Formula	Space group	Case	Theory	Remark	Result
SnGe₂SeTeS	Cm, No. 8	-	DFT (r2SCAN)	doubtful: it relaxed to a cell whose proportions differ from the given one's by over 8%	V/N 26.4 A^3/atom
Cr₈Mo	I4/mmm, No. 139	-	DFT-PBEsol	-	formation energy 0.04 eV atom⁻¹
Al₄Ni₅Si	P4/mmm, No. 123	-	hybrid DFT (HSE06)	-	electronic density of states near the Fermi level (within about 0.2 eV) 0.266 states/eV per atom
YAsO3	R3m	-	DFT-PBEsol	-	polycrystalline shear wave velocity 2.280 km/s; Debye temperature (elastic) 296.6 K
AlZnSc₂	Pmma, No. 51	-	DFT (r2SCAN)	-	ρ(300 K) 31.7 micro-ohm cm
AgPS	Pnma, No. 62	external pressure of 1.5 GPa	hybrid DFT (HSE06)	-	longest Ag bond length in the first coordination shell 2.592 Å; relative change in volume ΔV/V0 -2.483 %
CuRu₂Mo	P4/mmm, No. 123	-	HISS	-	V/N 13.4 A^3/atom
NiMg₃O₄	Pm-3m, No. 221	+1.5% axial strain in the [110] direction	DFT-PBEsol	-	magnetization M 0.00 μ_B/atom